First-principles data

## In2SbI [P63mc], +2% biaxial strain in the (0001) plane, other dimensions held
PBE+D3(BJ) results
remark: doubtful
mean electronic relative permittivity: 11.81
long-wavelength refractive index (mean over directions): 3.436